Computed values

formula  symmetry  case  functional  result
Ga4TeSeS2  -  two-dimensional crystal  r2SCAN  nearest-neighbor distance averaged over all atoms 2.397 Å; distance between the outermost atomic planes 5.021 Å; cell length a 3.768 Å; b lattice parameter 6.481 Å; Ga-site bond length averaged over the 4 nearest neighbours 2.450 Å
intermetallic CeZr  R-3m, rhombohedral  biaxial ε$_∥$ = +1%, (0001) plane  PBE  N(E) within ~0.2 eV of E$_F$ 2.586 states/eV per atom; mean Fermi velocity ⟨v$_F$⟩ 2.424 10⁵ m/s; strain energy 1.394 meV/atom; average in-plane stress (tensile positive) 1.121 GPa